- Ba₂SiO₄ in Pnma: DFT (r2SCAN) conduction-band effective mass 0.74 m_0
- CrPd6Ag in P4/mmm: DFT (r2SCAN) maximum spin moment within an atomic sphere 3.29 μ_B
- potassium plutonium sulfide KPu₂S₃ in P6₃/mmc: r2SCAN+rVV10 formation enthalpy -2.01 eV atom⁻¹
- C₆H₅ClN₆ in Pc: r2SCAN+rVV10 2p-projected electron count per C site in the occupied bands 2.3, occupied C 2p band centre relative to the VBM -5.26 eV, 1s-projected electron count per H site in the occupied bands 0.6, occupied H 1s band centre relative to the VBM -6.58 eV, 2p-projected electron count per N site in the occupied bands 3.5, occupied N 2p band centre relative to the VBM -4.13 eV
- KHfPS5 in C2/m: r2SCAN+rVV10 formation enthalpy -1.19 eV atom⁻¹
- BaSrPdSi in R3m: r2SCAN+rVV10 ⟨V_Bader⟩(Ba) 42.1 Å3, ⟨V_Bader⟩(Sr) 41.1 Å3, ⟨V_Bader⟩(Pd) 27.7 Å3, ⟨V_Bader⟩(Si) 28.5 Å3
- HfMnRuRh intermetallic in F-43m: DFT (r2SCAN) 5d-projected local density of states at the Fermi level per eV per hafnium atom 0.47, 3d-projected local density of states at the Fermi level per eV per manganese atom 0.27, 4d-projected local density of states at the Fermi level per eV per ruthenium atom 0.57, 4d-projected local density of states at the Fermi level per eV per rhodium atom 0.31
- Tl2AgAl3F12 in R-3m: DFT (r2SCAN) nearest-neighbour Al–F distance 1.77 Å, nearest-neighbour Ag–F distance 2.48 Å, nearest-neighbour Tl–F distance 2.63 Å
- HfMnRu2 in P4/mmm: DFT (r2SCAN) compression modulus 201 GPa
- Mg₂Au₄ZnIn intermetallic in R-3m: DFT (r2SCAN) 5d-projected electron count per Au site in the occupied bands 9.8, Au 5d-band center vs. EF (occupied states) -5.11 eV, 3d-projected electron count per Zn site in the occupied bands 10, Zn 3d-band center vs. EF (occupied states) -7.79 eV, 5s-projected electron count per In site in the occupied bands 1.5, In 5s-band center vs. EF (occupied states) -6.18 eV
- lanthanum zinc arsenide LaZn₂As₂ in P-3m1: DFT (r2SCAN) plasma energy 3.92 eV, root-mean-square Fermi velocity 6.15 ×10⁵ m/s, ρλ 20.2 ×10⁻¹⁶ Ω m², minimum unscreened plasma frequency 1.38 eV, highest plasma frequency ωp in any direction 4.70 eV, best-axis ρλ 14.2 ×10⁻¹⁶ Ω m²
- Cs3LuAs2 in Ibam: hybrid DFT (HSE06) calculated Eg (direct) 1.29 eV, calculated electronic band gap Eg with SOC included 1.29 eV
- Tb2TiO5 in Pnma: DFT (r2SCAN) 5d-projected electron count per Tb site in the occupied bands 1.2, occupied Tb 5d band centre relative to the VBM -2.38 eV, 3d-projected electron count per Ti site in the occupied bands 2.0, occupied Ti 3d band centre relative to the VBM -2.95 eV, 2p-projected electron count per O site in the occupied bands 4.9, occupied O 2p band centre relative to the VBM -1.87 eV
- RuRh5Ga6 in Immm: DFT (r2SCAN) nearest-neighbour Ru–Ga distance 2.58 Å, nearest-neighbour Rh–Ga distance 2.59 Å
- SrRuSb2 in P4/nmm: r2SCAN+rVV10 4d-projected electron count per Ru site in the occupied bands 7.7, Ru 4d-band center vs. EF (occupied states) -1.93 eV, 5s-projected electron count per Sb site in the occupied bands 1.7, Sb 5s-band center vs. EF (occupied states) -9.30 eV, 5p-projected electron count per Sb site in the occupied bands 3.7, Sb 5p-band center vs. EF (occupied states) -2.78 eV
- Ni2Au8Zn in C2/m: DFT (r2SCAN) nearest-neighbour Ni–Au distance 2.64 Å, nearest-neighbour Au–Zn distance 2.70 Å
- Cu₂Fe₃Sn(PO₄)₆ in P1: r2SCAN+U calculated electronic band gap Eg with SOC included 0.00 eV
- rubidium calcium cadmium arsenide Rb₂CaCdAs₂ in P-4m2: r2SCAN+rVV10 calculated energy band gap 1.00 eV
- Sr3Ag3Au8 in Immm: DFT (r2SCAN) NN Au–Au separation 2.72 Å, nearest-neighbour Ag–Au distance 2.75 Å, nearest-neighbour Sr–Au distance 3.24 Å
- ScZrIrAg intermetallic in F-43m: DFT (r2SCAN) CIE 1976 lightness 71, a* (CIELAB colour) -1, colour coordinate b* 12, CIELAB chroma 12
- Na3Ce2NpS6 in C2/m: DFT (r2SCAN) nearest-neighbour Np–S distance 2.83 Å, nearest-neighbour Ce–S distance 2.86 Å, nearest-neighbour Na–S distance 2.96 Å
- Heusler Co₂MnSi in Fm-3m: DFT (r2SCAN) DOS at EF 0.28 per eV per atom
- HfPd4In3 in I4/mmm: DFT (r2SCAN) compression modulus 141 GPa
- K₂Pb(CO₃)₂ in R-3m: r2SCAN shifted to the HSE06 gap ordinary index no at 589 nm (E ⊥ c) 1.81, index of refraction for c-polarized light (589 nm) 1.64
- copper cobalt fluoride CuCo₂F₉ in C2: r2SCAN+U second-order elastic constant C44 86.6 GPa, second-order elastic constant C55 84.2 GPa, second-order elastic constant C66 53.1 GPa, second-order elastic constant C15 -46.5 GPa, second-order elastic constant C25 40.5 GPa, second-order elastic constant C35 1.9 GPa
- ZrTiN2 in I41/amd: DFT (r2SCAN) (remark: metallic, and in good metals electrons carry most of the heat) Pugh's ratio B/G 1.62, compressional wave velocity 8.81 km s⁻¹, transverse acoustic velocity 5.13 km s⁻¹, Debye velocity 5.69 km s⁻¹, Debye temperature θD 765 K, minimum lattice thermal conductivity 2.2 W/m-K
- Fe4Rh5Au in P4/mmm: r2SCAN+SOC gold orbital moment m_orb for S ∥ c 0.025 μ_B, Au orbital moment for magnetization along the a axis 0.018 μ_B
- C20H15NO3 in P-1: r2SCAN+rVV10 ⟨V_Bader⟩(C) 10.1 Å3, ⟨V_Bader⟩(H) 5.9 Å3, ⟨V_Bader⟩(O) 17.1 Å3, ⟨V_Bader⟩(N) 14.0 Å3
- Sr₂AgAu₃Zn₄ intermetallic in P-4m2: DFT (r2SCAN) G 11.5 GPa, modulus of elasticity 32.7 GPa, Poisson's ratio (μ) 0.42, density ρ 8.86 g/cc, bulk modulus B 70.3 GPa, universal elastic anisotropy (AU) 4.9
- Ag₂Al₂Te₃Se in C2: r2SCAN+rVV10 me* (13° from [100]) 0.15 m_0, me* (13° from c*) 0.17 m_0, me* along b 0.17 m_0
- Sc₃P₂Se in P-3m1: DFT (r2SCAN) visible light transmittance of a 10 nm film 47 %, bandwidth of hyperbolic dispersion 0.23 eV, ⟨ε2^inter⟩ (800–2500 nm) 9.8
- Rb₂Hg₂TeO₆ in C2/m: r2SCAN shifted to the HSE06 gap static refractive index n(0) 1.94, ε∞ 3.75, real refractive index (589 nm) 2.01, double refraction at long wavelengths 0.170, birefringence Δn at 589 nm 0.204, direct optical absorption onset E_onset at 1 μm⁻¹ 2.63 eV